LDA run on Heusler Co₂MnGa (Fm3̄m), Ni-on-Co substitution (NiCo), 1/16 substitution (remark: doubtful: it includes the strain energy of another functional's geometry) finished: ΔE_sub = 0.00 eV
r2SCAN run on Mg2TaPt3 (P4/mmm), Zn substituting for Mg, 1 in 8 finished: ΔE_sub = 0.41 eV
vdW-DF-C09 run on W₂C (P3̄1m), Sc-on-W substitution (ScW), 1/18 substitution (remark: doubtful: it includes the strain energy of another functional's geometry) finished: ΔE_sub = -1.65 eV
WC run on Hf₂InN (R3̄m), O-on-N substitution (ON), 1/7 substitution (remark: doubtful: it includes the strain energy of another functional's geometry) finished: ΔE_sub = -0.30 eV
r²SCAN+SOC run on YPdAs (P4/nmm), Sb substituting for As, 1 in 8 finished: ΔE_sub = 0.58 eV
SCAN run on half-Heusler VRuSb (F4̄3m), Ir-on-Ru substitution (Ir_Ru), 1/8 substitution (remark: doubtful: it includes the strain energy of another functional's geometry) finished: ΔE_sub = -0.32 eV
r2SCAN run on Cu2HgGeSe2Te2 (C2), Au substituting for Hg, 1 in 4 finished: ΔE_sub = 0.49 eV
r2SCAN run on ScHf₅N₆ (C2/m), S-on-N substitution (SN) (site 1 of 2), 1/18 substitution (remark: doubtful) finished: ΔE_sub = 2.85 eV
HSE06 run on ordered Sn₀.₂₅Ge₀.₇₅ (R3̄m), Al-on-Sn substitution (AlSn), 1/8 substitution (remark: doubtful: it includes the strain energy of another functional's geometry) finished: ΔE_sub = 0.05 eV
PBEsol run on Cs3PoSe (P-6), Sb substituting for Po (site 2 of 2), 1 in 6 finished: ΔE_sub = 2.16 eV
SevenNet-l3i5 (machine-learned potential) run on ordered Ta₀.₅Nb₀.₅C (P3̄m1), B-on-C substitution (BC) (next to 4 Nb and 1 Ta), 1/16 substitution finished: ΔE_sub = 0.86 eV
PET-MAD-S 1.6 (machine-learned potential) run on Cu₃SbTe₄ (I4̄2m), Ag-on-Cu substitution (AgCu) (site 2 of 2), 1/12 substitution finished: ΔE_sub = 0.21 eV
PBEsol run on enargite-type Cu₃PSe₄, Si-on-P substitution (SiP), 1/4 substitution finished: ΔE_sub = -1.17 eV
PBEsol run on beta-PbO2 (P42/mnm), V substituting for Pb, 1 in 8 finished: ΔE_sub = -4.53 eV
optB86b-vdW run on BaNb7O9 (P4/mmm), Cd substituting for Nb (site 1 of 3), 1 in 14 (remark: doubtful: it includes the strain energy of another functional's geometry) finished: ΔE_sub = 2.71 eV
PET-MAD-S 1.6 (machine-learned potential) run on BaLaZn₂Si₂ (P3̄m1), Mg-on-Zn substitution (MgZn), 1/8 substitution finished: ΔE_sub = 0.56 eV
LDA run on HfPd9Sn2 (P4/mmm), Zn substituting for Sn, 1 in 4 (remark: doubtful: it includes the strain energy of another functional's geometry) finished: ΔE_sub = 0.81 eV
PBEsol run on RbK3Cu2As2 (Pm), Ag substituting for Cu, 1 in 8 finished: ΔE_sub = -0.20 eV
HSE06 run on Y₂IrRh (Fm3̄m), Au-on-Ir substitution (AuIr), 1/8 substitution finished: ΔE_sub = 0.34 eV
HSE06 run on La2PtCu3 (Fmmm), Au substituting for Pt, 1 in 6 finished: ΔE_sub = 0.82 eV
r²SCAN+D3(BJ) run on MgAl2O4 (Cmcm), Rh substituting for Al, 1 in 12 (remark: doubtful: it includes the strain energy of another functional's geometry) finished: ΔE_sub = 6.50 eV
HSE06 run on 2H-AgNiO₂ (P6₃/mmc), Mg-on-Ag substitution (MgAg), 1/8 substitution (remark: doubtful: it includes the strain energy of another functional's geometry) finished: ΔE_sub = -3.52 eV
PET-OMat-S (machine-learned potential) run on hexagonal Mg₃BN₃, Pd-on-B substitution (PdB), 1/8 substitution finished: ΔE_sub = 5.12 eV
MS-B86bl run on Y₅Ge₃ (P6₃/mcm), Sn-on-Ge substitution (SnGe), 1/12 substitution (remark: doubtful: it includes the strain energy of another functional's geometry) finished: ΔE_sub = 0.24 eV
PBEsol run on TaNi₃ (P6₃/mmc), Mo-on-Ta substitution (MoTa), 1/6 substitution finished: ΔE_sub = 1.22 eV
LDA run on Cu₂SnTe₃ (Cm), I-on-Te substitution (ITe) (next to 3 Cu and 1 Sn), 1/15 substitution (remark: doubtful: it includes the strain energy of another functional's geometry) finished: ΔE_sub = -0.25 eV
r²SCAN+rVV10 run on alpha-As2Te3 (C2/m), Co substituting for Te (site 3 of 3), 1 in 18 (remark: doubtful) finished: ΔE_sub = 1.90 eV
PET-OMAD-S (machine-learned potential) run on SnHg₃S₄ (I4̄2m), Cu-on-Sn substitution (CuSn), 1/4 substitution finished: ΔE_sub = -0.52 eV
AM05 run on CaF₂ (Fm3̄m), Te-on-Ca substitution (TeCa), 1/8 substitution (remark: doubtful: it includes the strain energy of another functional's geometry) finished: ΔE_sub = 9.55 eV
HSE06 run on Sr₂CaCu₂ (P4/mbm), Y-on-Ca substitution (YCa), 1/6 substitution finished: ΔE_sub = 0.30 eV
PBEsol run on K₂Na₂SSe (P4mm), Te-on-S substitution (TeS), 1/4 substitution finished: ΔE_sub = 0.48 eV
r²SCAN+rVV10 run on SrMg6Ga2 (P4/mmm), Al substituting for Mg (site 1 of 3), 1 in 24 finished: ΔE_sub = 0.05 eV